First-principles data

| Crystal | Symmetry | Functional | Mean atomic volume [A^3/atom] |
|---|---|---|---|
| GdOs2B2 | Fddd | GGA-PBE | 14.9 |
| Sc4Ni3Ge4 | C2/m | r²SCAN | 16.1 |
| K2TeI6 | P4/mnc | r2SCAN+rVV10 | 41.3 |
| KTeO2F | Cm | r²SCAN | 19.1 |